Calculated properties

Task: estimate the HSE result for H_i in glassy WO3 (site-averaged, E_F at the VBM, chemical potential referenced to molecular H2) (remark: this method failed its lab check; a learned potential made the glass; the carrier often lies away from the defect).
Answer: formation energy (charge 0) -0.48 eV and formation energy (charge -1) 3.02 eV

Q: What does r²SCAN give for Co_i in glassy TiO2 (E_F = E_VBM, μ_Co = E(fcc Co) per atom, average over sites) (remark: the same calculation in HSE06 failed its lab check; a learned potential made the glass)?
A: The formation energy (charge +4) is -5.61 eV.